| formula | space group | system | method | remark | result |
|---|---|---|---|---|---|
| Au2Ag2Ga | P4/mbm | -2% uniaxial strain along [110] | MACE-MPA-0 (machine-learned potential) | - | E(ε) − E(0) 1.635 meV/atom; uniaxial stress σ (positive in tension) -1.363 GPa |
| Cd2ZnWO6 | #14 | +1.5% shear deformation between [001] and [010] | r2SCAN meta-GGA | - | E(ε) − E(0) 0.499 meV/atom; τ 0.930 GPa |
| VPd6Au2 | #12 | +1.5% shear deformation between [001] and [010] | PET-OMat-S (machine-learned potential) | - | E(ε) − E(0) 0.882 meV/atom; τ 1.211 GPa |
| Ag2CeN2 | #164 | +2.4% biaxial strain parallel to (0001), zero out-of-plane strain | MACE-MPA-0 (machine-learned potential) | - | E(ε) − E(0) 14.12 meV/atom; half-trace of the in-plane stress tensor (compression negative) 5.610 GPa |
| α-Bi2O3 | #14 | uniaxial strain ∥ [100]: -2% | SevenNet-l3i5 (machine-learned potential) | - | E(ε) − E(0) 1.159 meV/atom; uniaxial stress σ (positive in tension) -1.083 GPa |
| orthorhombic tridymite (SiO2) | C2221 | +1% uniaxial strain along [100] | non-SCC DFTB (tight binding) | - | E(ε) − E(0) 0.196 meV/atom; uniaxial stress σ (positive in tension) 0.452 GPa |
| MgLa2GeO6 | R-3 | -1% biaxial strain in the (0001) plane | MACE-MPA-0 (machine-learned potential) | - | E(ε) − E(0) 2.414 meV/atom; half-trace of the in-plane stress tensor (compression negative) -3.261 GPa |
| tetragonal CaTiO3 | I4/mcm | +2.4% uniaxial strain along [100] | PET-OMAD-S (machine-learned potential) | - | E(ε) − E(0) 4.504 meV/atom; uniaxial stress σ (positive in tension) 5.400 GPa |
| ordered Sn1.5Si1.5N4 | #5 | uniaxial strain ∥ [001]: +0.5% | PET-OMat-S+D3(BJ) (machine-learned potential) | - | E(ε) − E(0) 0.140 meV/atom; uniaxial stress σ (positive in tension) 0.718 GPa |
| ordered Co3Si0.5Ge1.5 | #8 | uniaxial strain ∥ [001]: -2.4% | r2SCAN meta-GGA | - | E(ε) − E(0) 5.867 meV/atom; uniaxial stress σ (positive in tension) -6.400 GPa |
| COS | #160 | -1% biaxial strain parallel to (10-10) | r²SCAN+D3(BJ) | - | E(ε) − E(0) 0.278 meV/atom; half-trace of the in-plane stress tensor (compression negative) -0.223 GPa |
| zircon LuVO4 | - | -1.5% biaxial strain parallel to (001) | DFT (PBEsol) | - | E(ε) − E(0) 5.386 meV/atom; half-trace of the in-plane stress tensor (compression negative) -4.383 GPa |
| RbSc5Te4Se4 | #8 | +2.4% biaxial strain parallel to (001) | CHGNet 0.3.0+D3(BJ) (machine-learned potential) | - | E(ε) − E(0) 3.278 meV/atom; half-trace of the in-plane stress tensor (compression negative) 0.770 GPa |
| Rh5Ge | C2/m | -3% biaxial strain in the (001) plane | MACE-MPA-0 (machine-learned potential) | - | E(ε) − E(0) 42.81 meV/atom; half-trace of the in-plane stress tensor (compression negative) -17.79 GPa |
| BrI | #63 | -3% biaxial strain parallel to (001), zero out-of-plane strain | HSE06+D3 | doubtful: two programs disagree under rev-vdW-DF2 | E(ε) − E(0) 2.875 meV/atom |
| ZrRhAl5 | P4/mmm | -0.8% biaxial strain in the (100) plane | SevenNet-l3i5 (machine-learned potential) | - | E(ε) − E(0) 1.326 meV/atom; half-trace of the in-plane stress tensor (compression negative) -1.550 GPa |
| C10H24P2O4 | C2/m | -1% uniaxial strain along [001] | r²SCAN+D3(BJ) | - | E(ε) − E(0) 0.221 meV/atom; uniaxial stress σ (positive in tension) 0.003 GPa |
| AgTlO2 | #166 | +3.6% biaxial strain parallel to (11-20), zero out-of-plane strain | SevenNet-l3i5 (machine-learned potential) | - | E(ε) − E(0) 30.89 meV/atom; half-trace of the in-plane stress tensor (compression negative) 7.359 GPa |
| Ti3AlN | Pm-3m | -1.5% biaxial strain in the (111) plane | r2SCAN meta-GGA | - | E(ε) − E(0) 3.779 meV/atom; half-trace of the in-plane stress tensor (compression negative) -2.880 GPa |
| BeCdZnSe3 | Imm2 | -2.4% uniaxial strain along [010] | MACE-MPA-0 (machine-learned potential) | - | E(ε) − E(0) 3.267 meV/atom; uniaxial stress σ (positive in tension) -1.883 GPa |
| Au5Sn | #155 | +1.5% shear deformation between [0001] and [1-100] | DFT (PBEsol) | doubtful | E(ε) − E(0) 0.437 meV/atom |
| TaRh2 | Cmmm | -0.75% biaxial strain in the (100) plane | PET-MAD-S 1.6 (machine-learned potential) | - | E(ε) − E(0) 1.808 meV/atom; half-trace of the in-plane stress tensor (compression negative) -2.481 GPa |
| SiSn | P63mc | +2% biaxial strain in the (0001) plane | PET-OMAD-S (machine-learned potential) | - | E(ε) − E(0) 7.858 meV/atom; half-trace of the in-plane stress tensor (compression negative) 2.308 GPa |
| La3YIn4 | #123 | uniaxial strain ∥ [100]: +4.5% | MACE-MPA-0 (machine-learned potential) | - | E(ε) − E(0) 2.121 meV/atom; uniaxial stress σ (positive in tension) 0.385 GPa |